Simulation summary

formula	space group	functional	shear modulus [GPa]	Young's modulus (Y) [GPa]	observed
Ni7Al	I4/mmm	r2SCAN meta-GGA	100	257	-
Ca<sub>3</sub>MgAl<sub>8</sub>	R3m	r2SCAN meta-GGA	37	92	-
TlAgCd<sub>2</sub>Se<sub>4</sub>	Cm	r2SCAN meta-GGA	13	36	-
CdI2-type ytterbium(II) iodide	P-3m1	r2SCAN meta-GGA	6	15	-
Ga<sub>2</sub>Te<sub>5</sub> (digallium pentatelluride)	I4/m	r2SCAN+rVV10	21	49	-
Gd<sub>5</sub>Ni<sub>2</sub>Sb	I4/mcm	r2SCAN+rVV10	16	45	-
YAG (yttrium aluminum garnet)	Ia-3d	r2SCAN meta-GGA	113	283	shear modulus 115.7 GPa (ceramic), Young's modulus 280 GPa (garnet, single crystal, average from measured elastic constants, Brillouin scattering)
antiperovskite Ni<sub>3</sub>ZnC	-	GGA-PBEsol	65	178	-
La<sub>2</sub>I<sub>3</sub>Cl<sub>3</sub>	P-6	r2SCAN meta-GGA	15	39	-
Sc<sub>3</sub>AlO<sub>6</sub>	R-3	r2SCAN meta-GGA	95	246	-
Nb5W3	Im-3m	r2SCAN meta-GGA	46	130	-
NdNiRu	Imma	r2SCAN meta-GGA	41	111	-
Y<sub>3</sub>Ru<sub>2</sub>Hg	P4/mmm	r2SCAN+rVV10	40	106	-
NaInW<sub>2</sub>O<sub>8</sub> (sodium indium tungstate)	P2/c	r2SCAN meta-GGA	46	118	-
Sr<sub>3</sub>MgSi<sub>2</sub>O<sub>8</sub> (tristrontium magnesium disilicate)	C2/c	r2SCAN meta-GGA	65	163	-
BaSi4O9	P-6c2	r2SCAN+rVV10	82	208	-
Sr<sub>3</sub>Nb<sub>2</sub>O<sub>7</sub>	Cmcm	r2SCAN meta-GGA	72	187	-
ScNiCu<sub>2</sub>	I4/mmm	r2SCAN meta-GGA	35	97	-
GeSi<sub>3</sub>O<sub>8</sub>	P3<sub>2</sub>21	r2SCAN meta-GGA	39	89.9	-
Bi<sub>2</sub>(SeO<sub>3</sub>)<sub>3</sub> (bismuth selenite)	P2<sub>1</sub>/c	r2SCAN+rVV10	23	58	-
Sn<sub>2</sub>SiS<sub>6</sub>	C2/c	r2SCAN+rVV10	12	28	-
CdInPS	Pmn2<sub>1</sub>	r2SCAN meta-GGA	25	65	-
ScNb<sub>4</sub>C<sub>4</sub>	I4/m	r2SCAN meta-GGA	158	384	-
SrPtAs	P63/mmc	r2SCAN+rVV10	36	94	-
CoTe6O13	R-3	r2SCAN+U	32	79	-
HfTi2Al5	I4/mmm	r2SCAN meta-GGA	86	207	-
Zr<sub>3</sub>RhO	Cmcm	r2SCAN+rVV10	78	202	-
Mg<sub>3</sub>ReN<sub>4</sub>	Pmn2<sub>1</sub>	r2SCAN meta-GGA	52	137	-
Zr3Ta2C5	R-3m	r2SCAN meta-GGA	204	490	-
Nb<sub>9</sub>Mo<sub>7</sub>	P4/mmm	r2SCAN meta-GGA	67	183	-
InV<sub>2</sub>O<sub>5</sub>	Cmcm	r2SCAN meta-GGA	65	173	-
Cr<sub>7</sub>(PO<sub>4</sub>)<sub>6</sub>	P-1	r2SCAN+U	69	178	-